Formula, Symmetry, System, Theory, Remark, Result
HfTi3Al2, "P-3m1, trigonal", -, HSE06 hybrid DFT, doubtful: it includes the strain energy of another functional's geometry, E_f -0.3 eV atom⁻¹
PdPt5, C2/m, -, r2SCAN meta-GGA, -, ⟨d⟩ from the Pd site to its 12 NNs 2.779 Å
TlCl2Br, "Cm, monoclinic", -, r2SCAN meta-GGA, doubtful: it includes the strain energy of another functional's geometry, E_f -0.8 eV atom⁻¹
ZnTeO4, "P2/c, monoclinic", at 4 GPa, r2SCAN meta-GGA, -, volume 11 Å³ per atom
Li3Ba2SrP3, "R32, rhombohedral", -, DFT (PBEsol), doubtful, one-third of the trace of the high-frequency dielectric tensor 9.353; long-wavelength refractive index n_∞ averaged over polarisation directions 3.058
AgNi2Co3, "P4/mmm, tetragonal", -, MACE-MPA-0 (machine-learned potential), -, lowest zone-centre optic mode frequency (negative when imaginary) 74.54 cm-1
HfTaCN, "Pmma, orthorhombic", -, DFT (PBEsol), -, volume 11 Å³ per atom
half-Heusler MgCuSb, -, -, PET-OMat-S (machine-learned potential), -, E_f -0.3 eV atom⁻¹